First-principles data

compound  symmetry  case  theory  remark  result
Ca$_{2}$HfZrSb$_{4}$  P2/m, No. 10  -  rev-vdW-DF2  -  density of states within about 0.4 eV of the Fermi level 0.253 states/eV per atom
WNbZrSnS$_{8}$  P-1, No. 2  -  r2SCAN+D3(BJ)  -  density of states within about 0.4 eV of the Fermi level 0.343 states/eV per atom
Cd3Cu3S2Se4  P-3m1  -  vdW-DF-cx  doubtful  density of states within about 0.4 eV of the Fermi level 0.362 states/eV per atom
WSbO$_{4}$  Pnc2, No. 30  on the lattice of WBiO4  r2SCAN  -  density of states within about 0.4 eV of the Fermi level 0.282 states/eV per atom; highest zone-centre vibration of the computed cell 975.7 cm⁻¹
V$_{10}$NiPt  P-1, No. 2  -  HSE12  -  density of states within about 0.4 eV of the Fermi level 0.544 states/eV per atom
Hf$_{2}$Ti$_{2}$In  Immm, No. 71  -  TPSS  -  density of states within about 0.4 eV of the Fermi level 1.128 states/eV per atom
Ga$_{7}$NSb$_{6}$  R3m, No. 160  -  r2SCAN  -  density of states within about 0.4 eV of the Fermi level 0.110 states/eV per atom
In$_{3}$GaNP$_{2}$As  Pm, No. 6  -  HSE06  -  density of states within about 0.4 eV of the Fermi level 0.023 states/eV per atom; energy of mixing from In4NP2As and Ga4NP2As in the Pmm2 structure 0.782 meV/atom